DFT results

compound, case, method, remark, vibrational zero-point correction to ΔE‡ with respect to the pre-reaction adsorption complex [eV], change in zero-point energy from the separated reactants to the transition state [eV], zero-point vibrational energy (ZPVE) correction to the coadsorption energy of the two unreacted molecules [eV], ZPE correction to the reaction energy (separated reactants → separated products) [eV]
(101) face of α-cristobalite SiO₂ carrying 4.9 NH₂ per nm², "etch step (*O)2Si(OH)2 + H2O(g) + H2O(g) → (*O)Si(OH)3 + *OH + H2O(g) (H2O breaking the Si-O back bond, with a second H2O as the proton's relay; once the site has reacted with 1 H2O), 1.63 nm² cell", r2SCAN+rVV10, "the surface is metastable, as it has a lower form", -0.03, 0.18, 0.21, 0.09